DFT results

TmNi4Au in F-43m, (100) surface, ending in half a plane of Au over 2 Ni / DFT (r2SCAN) (remark: 4f moments left out) / magnetic moment within the atomic spheres of the uppermost Ni atoms 0.53 μ_B
Fe3O8Si2 in P21/c, #14, (100) slab, terminated by O over FeSiO2 / r²SCAN+U / magnetic moment within the atomic spheres of the uppermost Fe atoms 3.87 μ_B
CrSi2Zr in Pbam, #55, (110) slab, terminated by 2 Si over 2 Zr / DFT (r2SCAN) / magnetic moment within the atomic spheres of the uppermost Cr atoms 2.83 μ_B
IrO6Sc2 in P42/mnm, #136, (100) slab, terminated by O over 2 O / DFT (r2SCAN) / magnetic moment within the atomic spheres of the uppermost Ir atoms 0.95 μ_B